Calculated properties

Task: estimate the r2SCAN result for an ordered alloy with C substituting for 1 of 8 N atoms in aluminium nitride in P63mc, no. 186 (wurtzite structure, neutral Al8N7C cell of symmetry Cm, in tension along [0001], other stresses relaxed) (remark: the cell distorts with no load, and only one orientation of that was followed; past the peak, where the crystal may have given way).
Answer: separation of the aluminum–carbon neighbours most extended by the load at 3.4% applied tensile strain 1.969 Å